Simulation summary

We ran r²SCAN on intermetallic ZnGa₃Al [P1̄] (remark: metallic, and in good metals electrons carry most of the heat) and found that its Pugh's ductility index (B/G) is 3.14, its vl is 3.98 km s⁻¹, its S-wave velocity VS is 1.88 km s⁻¹, its average acoustic velocity is 2.12 km s⁻¹, its TD is 244 K and its κL,min is 0.65 W/m-K.
When intermetallic Ti₂V₂Mo₃ [R3̄m] is calculated with r²SCAN (remark: metallic, and in good metals electrons carry most of the heat), the Pugh's ductility index (B/G) is 2.72, the vl is 5.92 km s⁻¹, the S-wave velocity VS is 2.94 km s⁻¹, the average acoustic velocity is 3.30 km s⁻¹, the TD is 396 K and the κL,min is 1.1 W/m-K.